Q: What does r2SCAN+U+rVV10 shifted to the HSE06 gap give for NaFeBr3 (Ama2)?
A: The index of refraction for a-polarized light (589 nm) is 1.78, the refractive index along the b axis at 589 nm is 1.77 and the refractive index at 589 nm for light polarized along c is 1.81.

Task: estimate the r2SCAN shifted to the HSE06 gap result for Ba2AcSbO6 (R-3, no. 148).
Answer: n(E ⊥ c) at 589 nm 1.97 and refractive index at 589 nm for light polarized along c 1.95

Task: estimate the r2SCAN shifted to the HSE06 gap result for La2GdB10O19 (C2, no. 5).
Answer: refractive index along the b axis at 589 nm 1.72, n(589 nm) at 21° from the a axis 1.76 and RI at 589 nm (23° from the c axis) 1.77

Q: What does r2SCAN+rVV10 shifted to the HSE06 gap give for Ca3SnBr8 (R-3m, no. 166)?
A: The n(E ⊥ c) at 589 nm is 2.01 and the refractive index at 589 nm for light polarized along c is 1.94.

Task: estimate the r2SCAN+rVV10 shifted to the HSE06 gap result for Cs4CeAc3S8 (R-3m, no. 166).
Answer: n(E ⊥ c) at 589 nm 2.01 and refractive index at 589 nm for light polarized along c 1.95

Task: estimate the r2SCAN+rVV10 shifted to the HSE06 gap result for C15H13ClN2O3 (P-1, no. 2).
Answer: n(589 nm) at 41° from the a axis 1.56, RI at 589 nm (49° from the c axis) 2.03 and RI at 589 nm (41° from the c axis) 2.38

Task: estimate the r2SCAN+U+rVV10 shifted to the HSE06 gap result for MnSb2H4F16 (P-1, no. 2).
Answer: RI at 589 nm (vibration direction 13° from b) 1.43, n(589 nm) at 21° from the a axis 1.45 and RI at 589 nm (14° from the c axis) 1.47

Task: estimate the r2SCAN shifted to the HSE06 gap result for K3Ba2PuO6 (C2/m, no. 12).
Answer: n (λ = 589 nm, E nearly ⊥ ab) 1.81, n(589 nm) at 11° from the a axis 1.87 and RI at 589 nm (vibration direction 11° from b) 1.87

Q: What does r2SCAN+rVV10 shifted to the HSE06 gap give for Tl2PaU2Se6 (C2/m)?
A: The index of refraction for a-polarized light (589 nm) is 2.16, the refractive index along the b axis at 589 nm is 2.19 and the n(589 nm, E ⊥ ab) is 2.77.

Task: estimate the r2SCAN shifted to the HSE06 gap result for CaPtIrO6 (P-31c, no. 163).
Answer: n(E ⊥ c) at 589 nm 3.51 and refractive index at 589 nm for light polarized along c 2.09

Task: estimate the r2SCAN+U+rVV10 shifted to the HSE06 gap result for CsCrSn2Br8 (P-1, no. 2).
Answer: RI at 589 nm (vibration direction 26° from b) 2.15, n(589 nm) at 29° from the a axis 2.21 and RI at 589 nm (29° from the c axis) 2.26

Q: What does r2SCAN shifted to the HSE06 gap give for Tl3Al7S12 (P2_1, no. 4)?
A: The n(589 nm) at 6° from the a axis is 2.28, the refractive index along the b axis at 589 nm is 2.29 and the n (λ = 589 nm, E nearly ⊥ ab) is 2.32.